Calculated properties

rSCAN gives InW [Pm-3m] (remark: doubtful: it includes the strain energy of another functional's geometry) an enthalpy of mixing ΔH_mix with respect to pure Im3̄m tungsten and Im3̄m indium of 945.9 meV per atom.